Simulation summary

Ca6Si2SO in C2/m by r²SCAN+rVV10 (remark: doubtful: it includes the strain energy of another functional's geometry) -> heat of formation -1.4 eV atom⁻¹